DFT results

The (100) surface of Al3As2Sb (Imm2) (10.3 Å film) was studied in PBEsol, where its theoretical Eg equals 0.60 eV.
YSc2N3 (I4/mmm) was studied in r2SCAN, where its E_f equals -2.05 eV per atom.
Within HSE06@PBE, a neutral O vacancy (4-fold site) in KLaHf2O6 (I-42m) (40-atom cell) is found to have a theoretical max. energy gap near EF of 3.873 eV and a theoretical HOMO-LUMO gap of 2.018 eV.
rhombohedral C2NbTi (R-3m, rhombohedral) was studied in PBE, where its average DOS within approximately ±0.4 eV of the Fermi level equals 0.315 states/eV per atom.
rhombohedral InNaS2 (R-3m, rhombohedral) was studied in PBEsol, where its one-third of the trace of the high-frequency dielectric tensor equals 6.009 and its static refractive index n(0) averaged over directions equals 2.451.
Within r2SCAN, an atomically thin sheet of Mo3Se8Ta is found to have a work function of 5.47 eV.
Within PBE+D3(BJ), As_Se in rhombohedral BiSbSeTe2 (R3m, rhombohedral) (substituted fraction x = 1/7) is found to have a lattice parameter a of 4.225 Å, a length of lattice vector c of 29.54 Å, an average distance from the impurity site to the 6 nearest atoms of 2.963 Å and a per-atom volume change ΔV/V0 of -0.842 %.
The (001) surface of WMoC (P21212) (6.0 Å film) was studied in PBEsol, where its work function equals 4.45 eV.
the (001) rock-salt LaS surface (t_film = 5.8 Å) was studied in PBEsol+D3(BJ), where its work function equals 2.39 eV. In experiments on LaS (phase not stated), the work function is 4.15 eV (1700 K, thermionic emission).
Within PBE, the (11-20) rhombohedral Al2AuCoIn2 surface (R-3m, rhombohedral) (t_film = 6.3 Å) is found to have an average DOS within approximately ±0.2 eV of the Fermi level of 0.646 states/eV per atom.
The (11-20) surface of MgCd2O3 (P3m1) (6.9 Å film) was studied in RPBE, where its electron affinity equals 4.33 eV.
Within PBE, the (0001) quartz-type GeO2 surface (t_film = 7.7 Å) is found to have an average distance from each atom to its closest neighbor of 1.771 Å, a height difference between the highest and lowest nuclei in the film of 5.624 Å and a minimum atomic pair distance r_min of 1.742 Å.